{"compound": "amorphous SiO2 with 4.1 OH/nm²", "system": "band of the bend of OH bonded to Hf and Si (the higher in wavenumber of 2 such; one mode per cell) at the reacting site before the step (O)2HfCl2* + H2O → (O)2HfCl(OH)* + HCl (earlier: HfCl4 binds at O-H and loses Cl as HCl, then the grafted group loses Cl as HCl to another O-H), cell area 1.5 nm²", "method": "r2SCAN+rVV10", "remark": "not checked against measurements; one small patch, and a learned potential made the glass", "infrared intensity per cell for polarization perpendicular to the surface [km/mol]": 54}
{"compound": "H/Si(100)-(2×1) at 1 ML coverage (one H on each dimerized Si)", "system": "band of the bend of CH bonded to two C (the 7th highest in wavenumber of 9 such; one mode per cell) at the reacting site after the step Si-H* + SiPh(OMe)3 → Si-SiPh(OMe)2* + MeOH, cell area 1.2 nm²", "method": "rev-vdW-DF2", "remark": "not checked against measurements; the product may have lower forms", "infrared intensity per cell for polarization perpendicular to the surface [km/mol]": 0.0}